Simulation summary

- aqueous-phase Si–O bond scission by H3PO4 + H3O⁺ in the SiO2 model cluster Si(OSiH3)2(OH)-OH, 3 additional explicit water molecules, 1 M preassociated etchant, associative pathway: ωB97M-V/C-PCM//B3LYP-D4 (remark: this method missed its lab check) overall free-energy barrier ΔG‡ (25 °C, largest climb from the reactants or any earlier minimum) 66.5 kJ/mol, log10 of the pseudo-first-order Eyring rate constant per bond in s⁻¹ at 25 °C and 1 mol/L preassociated etchant 1.1
- the aqueous oxidation of the Si-Sb bond of SiH2(OH)-SbH2 (a cluster model of antimony-doped silicon) by H2O2 with HF, 3 further explicit waters, etchant at 1 mol/L, its parts already together, an alternative to the lowest path found, multistep oxidation: ωB97M-V/C-PCM//B3LYP-D4 (remark: this method missed its lab check) overall free-energy barrier ΔG‡ (25 °C, largest climb from the reactants or any earlier minimum) 98.9 kJ/mol
- OH⁻-mediated Si–O bond scission in the SiO2 model cluster SiF3-OSi(OH)3 in water, 2 additional explicit H₂O, etchant at 1 mol L⁻¹, associative reaction path: DLPNO-CCSD(T)/CBS//B3LYP-D4 plus ωB97M-V/SMD solvation (remark: this method missed its lab check) overall free-energy barrier ΔG‡ (25 °C, largest climb from the reactants or any earlier minimum) 86.6 kJ/mol, log10 of the Eyring rate constant per bond (s⁻¹) at 25 °C and 1 M etchant -2.4
- the aqueous cleavage of the Si-O bond of Si(CH3)2-O in the ring Si(CH3)2O(SiH2O) (a cluster model of a low-k organosilicate) by acid hydrolysis with H3O⁺, 3 further explicit waters, etchant at 1 mol/L, associative path: PBE0-D3(BJ)/SMD//B3LYP-D4 (remark: this method missed its lab check; probably too high, as the hydronium must stay beside the bond) overall free-energy barrier ΔG‡ (25 °C, largest climb from the reactants or any earlier minimum) 49.6 kJ/mol, log10 of the Eyring rate constant per bond (s⁻¹) at 25 °C and 1 M etchant 4.1